BaCa2O3 [Immm] / MACE-MPA-0 (machine-learned potential) / ΔH_f: -2.82 eV atom⁻¹